Simulation summary

crystal; space group; system; theory; remark; result
CsNaSeF6; P312; -2% biaxial strain in the (0001) plane; r2SCAN meta-GGA; -; static dielectric constant 12.0
Mg₂LaZn₂; Fmmm, No. 69; -; r2SCAN meta-GGA; -; density of states within about 0.4 eV of the Fermi level 0.735 states/eV per atom
MgK2ZnH2F4; I4/mmm; -; DFT-LDA; doubtful: it includes the strain energy of another functional's geometry; energy of mixing from MgK2ZnF6 and MgK2ZnH6 in the Fm-3m structure -23.94 meV/atom
RuPtCuAl; F-43m, No. 216; -; N12; -; volume 13.3 Å³/atom
PtCu₂Al; F-43m, No. 216; -; HSE06 hybrid DFT; without LO-TO splitting; highest zone-center phonon frequency 278 cm-1
MgZn5S4Se2; P3m1; +1% biaxial strain in the (0001) plane; DFT (PBEsol); -; "energy relative to the unstrained cell 1.728 meV/atom; mean in-plane stress, positive in tension 1.317 GPa"
MgScGe₂; P4/mmm, No. 123; -; MS-B86bl; -; volume 18.5 Å³/atom
Sc₃Ir₃Rh₃Al₂Ga; Imm2, No. 44; -; r2SCAN meta-GGA; -; volume 14.9 Å³/atom
Ba₂SrSnSe₃S; Pm, No. 6; -; DFT (PBEsol); doubtful; mean electron effective mass 0.43 m_e
rock-salt ZnO; Fm-3m; +0.75% biaxial strain in the (110) plane; PET-OMAD-S (machine-learned potential); -; "energy relative to the unstrained cell 0.973 meV/atom; mean in-plane stress, positive in tension 2.138 GPa"
ZrTi2TaN4; P2/m; -; r2SCAN meta-GGA; -; volume 10.4 Å³/atom
Ba₂SbBr; P4/mmm, No. 123; -; SOGGA; without LO-TO splitting; highest zone-center phonon frequency 115 cm-1
Nb₂CN; P3m1, No. 156; -; r2SCAN meta-GGA; -; volume 13.6 Å³/atom
Rb₂AuCuTe₂; P-6m2, No. 187; -; DFT (PBEsol); -; "elastic constant C44 12.29 GPa; Poisson's ratio (Hill average) 0.287; longitudinal speed of sound in a polycrystal 2.964 km/s; transverse speed of sound in a polycrystal 1.619 km/s; elastic Debye temperature 169.7 K"
PdPtS4Cl4; P-1; -; rev-vdW-DF2; -; "shear modulus (Hill average) 21.12 GPa; Young's modulus (Hill average) 53.16 GPa; highest zone-centre vibration of the computed cell 431.2 cm⁻¹; energy of mixing from PtS2Cl2 and PdS2Cl2 in the C2/m structure -0.301 meV/atom; Poisson's ratio (Hill average) 0.259"
Ta₂NbHfN₄; Pmm2, No. 25; -; r2SCAN meta-GGA; -; computed band gap 0.00 eV
ordered GaTe₀.₅S₀.₅; P6₃mc, No. 186; -; HSE06+D3; without LO-TO splitting; highest zone-center phonon frequency 317 cm-1
TaNbGe; Fmmm, No. 69; -; WC; -; density of states within about 0.2 eV of the Fermi level 0.650 states/eV per atom
Mg2Ni4AsP3; Amm2; -; PET-OMat-S (machine-learned potential); doubtful: the cell and its end members may not have kept one structure; energy of mixing from MgNi2P2 and MgNi2As2 in the I4/mmm structure 7.365 meV/atom
MgYNi₂P₂; P-3m1, No. 164; -; WC; -; computed band gap 0.00 eV
Rb₃YCl₆; R-3, No. 148; -; DFT (PBEsol); -; "elastic constant C33 16.68 GPa; elastic constant C44 5.25 GPa; Poisson's ratio (Hill average) 0.340; longitudinal speed of sound in a polycrystal 2.823 km/s; transverse speed of sound in a polycrystal 1.392 km/s; elastic Debye temperature 142.7 K"
Zn₂Zr₃O₈; C2/m, No. 12; -; PBE0; -; volume 12.8 Å³/atom
Mg₆RhAg; I4/mmm, No. 139; -; WC; -; density of states within about 0.2 eV of the Fermi level 0.341 states/eV per atom
VF₅; P4/n, No. 85; -; vdW-DF2; without LO-TO splitting; highest zone-center phonon frequency 735 cm-1